Formula  Space group  Functional  Remark  ΔE_f [eV/atom]
ordered Ta0.75Nb0.25Si  Pmmm  revTPSS  doubtful: it includes the strain energy of another functional's geometry  -0.11
InNbO6V  P4_2nm  PBE+U  -  -2.53